Simulation summary

SevenNet-0 (machine-learned potential) gives a S_O center (site 1 of 4) in KLa2TaO6 [C2/m, no. 12] (1 out of 24) a ΔE_sub of 4.05 eV.
r2SCAN gives a V_Te^{0} center (next to 1 Cd, 2 Pb and 3 Sn) in PbCdSn2Te4 [P2/m, no. 10] (32-site supercell) an average outward breathing displacement of the defect's nearest neighbours of -0.072 Å and a maximum host-atom displacement Δr_max of 0.452 Å.
PBEsol predicts that a S_Se center in ordered CaSe0.25Te0.75 [Cmmm, no. 65] (1 out of 4) has a ΔE_sub of -0.12 eV.
WC predicts that the YPdZn (10-10) surface [P-62m, no. 189] (film 12.5 angstroms in thickness) (remark: doubtful: it includes the strain energy of another functional's geometry) has a surface formation energy of 1.67 J m⁻².
PBEsol predicts that MgSnFeF6 [C2] has a lowest q = 0 optical phonon frequency ν_opt (minus sign if imaginary) of 86.53 cm⁻¹.
HSE06 gives a Se_P center in neptunium monophosphide (NpP) [Fm-3m, no. 225] (25% Se-doped) a total magnetization of the cell of 14.93 μB and a largest atomic spin magnetic moment of 3.308 μB.
MACE-MPA-0 (machine-learned potential) gives a B_Ga^{0} center (site 1 of 2) in GaBP2 [P3m1, no. 156] (32-atom host supercell, chemical potentials taken from the elemental phases) an E_f of -0.07 eV.
r2SCAN gives Ag8In3 [C2/m, no. 12] an In–neighbour distance averaged over the 12 closest atoms of 2.973 Å.
HSE06 gives a S_Se center (site 1 of 4) in Zn3Ga2Se6 [R3, no. 146] (1 out of 18) (remark: doubtful: it includes the strain energy of another functional's geometry) a ΔE_sub of -0.13 eV.
r2SCAN predicts that Au4Ag2Cd2Sn [C2/m] has a ρ_calc of 12.90 g/cm³, an average nearest-neighbor distance ⟨d_NN⟩ of 2.827 Å, an a of 9.401 Å, a b-axis lattice constant of 3.173 Å, a c lattice constant of 11.86 Å and a conventional-cell β of 101.5 °.
HSE06 predicts that a Ga_Mn center in CaMnF6 [Fm-3m, no. 225] (1 out of 4) has a calculated width of the largest electronic gap close to E_F of 4.751 eV, a calculated gap between the highest occupied and lowest unoccupied levels of 0.621 eV, a total magnetization of the cell of 10 μB and a largest atomic spin magnetic moment of 2.855 μB.
r2SCAN gives a V_Cs^{0} center (site 1 of 2) in Cs3RhF6 [R-3, no. 148] (30-site supercell) an average outward breathing displacement of the defect's nearest neighbours of 0.005 Å and a maximum host-atom displacement Δr_max of 0.620 Å.
LDA gives a V_Br^{0} center in antimony sulfobromide (SbSBr) [C2/m, no. 12] (36-atom host supercell, chemical potentials taken from the elemental phases) (remark: doubtful: it includes the strain energy of another functional's geometry) an E_f of 2.56 eV.
LDA predicts that a Bi_i^{0} center in Zr6BiSb [Pm-3, no. 200] (32-site supercell) has an electronic density of states near the Fermi level (within about 0.4 eV) of 1.079 states/eV per atom.
HSE06 predicts that a Si_Al center (site 2 of 2) in Zr8Al4CN3 [P-3m1, no. 164] (1 out of 12) has a ΔE_sub of -0.10 eV.
r2SCAN gives the In3Al2N4As (11-20) surface [R3m, no. 160] (film 7.0 angstroms in thickness) an average nearest-neighbor distance ⟨d_NN⟩ of 1.999 Å, a separation of the film's two opposite outermost atomic planes of 6.819 Å and a shortest nearest-neighbor distance of 1.793 Å.
HSE06 predicts that a Cu_Ni^{0} center in NiCu5 [Amm2, no. 38] (36-site supercell, μ_Ni at the Ni-rich limit) (remark: doubtful: it includes the strain energy of another functional's geometry) has an E_f of -0.32 eV.
r2SCAN predicts that TaV5C6 [C2/m, no. 12] has an average volume per atom of 9.3 Å³ per atom.
PBEsol gives the PdAl4Si (110) surface [I41/amd, no. 141] (film 6.3 angstroms in thickness) an E_vac − E_F of 4.52 eV.
r2SCAN+D3(BJ) predicts that a freestanding sheet of ErHCl [R-3m, no. 166] (2 layers thick) has a cleavage energy of 0.25 J m⁻².
LDA predicts that Hg substituting for Zn (site 1 of 3) in MgCdZn6S8 [P-42m] (1 in 12) (remark: doubtful: it includes the strain energy of another functional's geometry) has a ΔE_sub of 1.30 eV.
r2SCAN+SOC predicts that LaCu2Sb2 [Cmme, no. 67] has an electronic density of states near the Fermi level (within about 0.4 eV) of 0.270 states/eV per atom.
PET-OMat-S (machine-learned potential) predicts that Cr8Sn [I4/mmm, no. 139] has a bulk modulus B_0 of 132 GPa.
rev-vdW-DF2 predicts that a sheet of PtSSe [P-3m1] (2 layers) has an ionization potential of 6.04 eV.
MACE-MPA-0 (machine-learned potential) predicts that a V_Ag^{0} center (site 1 of 4) in Ag5Al3 [P-4m2, no. 115] (32-site supercell, μ_Ag at the Ag-rich limit) has an E_f of 0.62 eV.
LDA gives a freestanding sheet of ordered HfSe1.25Te0.75 [Pm, no. 6] (2 layers thick) an electronic density of states near the Fermi level (within about 0.2 eV) of 0.138 states/eV per atom.
vdW-DF2 gives AgZnCdGaTe4 [Pm, no. 6] a formation energy per atom of -0.34 eV/atom.
r2SCAN+D3(BJ) predicts that the Hg2ZnO3 (100) surface [Cmc21, no. 36] (film 5.3 angstroms in thickness) has an ionization potential of 5.48 eV.
r2SCAN+SOC gives Au substituting for Pt (site 3 of 3) in NbV4Pt5 [P4/mmm] (20% Au) an electronic density of states near the Fermi level (within about 0.4 eV) of 0.819 states/eV per atom.
PBEsol gives an Ir_i^{0} center in Mg2IrSi2 [P4/mbm, no. 127] (40-atom host supercell, chemical potentials taken from the elemental phases) an E_f of -0.20 eV.
HSE06 predicts that a S_Se center in Ti3Se [P1, no. 1] (1 out of 8) has an electronic density of states near the Fermi level (within about 0.4 eV) of 0.520 states/eV per atom.
r2SCAN predicts that Hf2ZrCo3 [P4/mmm, no. 123] (remark: doubtful) has a lowest q = 0 optical phonon frequency ν_opt (minus sign if imaginary) of 74.28 cm⁻¹.